A Li-for-Hg substitution (LiHg) (site 3 of 4) in Hg$_{4}$Se$_{2}$Te$_{5}$Zn$_{3}$ (#8) (sublattice concentration 1/12) was studied in PBEsol, where its substitution energy equals -1.12 eV.
Within r2SCAN+rVV10, a C-for-Ga substitution (CGa) in hexagonal GaO$_{3}$Y (#185) (sublattice concentration 1/6) is found to have a substitution energy of 5.88 eV.
A Cl-for-Br substitution (ClBr) (next to 1 Bi) in Bi$_{2}$Br$_{9}$Cs$_{3}$ (#164) (sublattice concentration 1/18) was studied in HSE06 (remark: doubtful: it includes the strain energy of another functional's geometry), where its substitution energy equals -0.27 eV.
A Br-for-O substitution (BrO) in BeO (#136) (sublattice concentration 1/32) was studied in SCAN (remark: doubtful: it includes the strain energy of another functional's geometry), where its substitution energy equals 12.30 eV.